LaGa₃Al (I4mm) by PET-OMAD-S (machine-learned potential) (remark: doubtful: it relaxed to a cell whose proportions differ from the given one's by over 8%) → lowest optical phonon at the zone centre (negative if imaginary) 36.94 cm⁻¹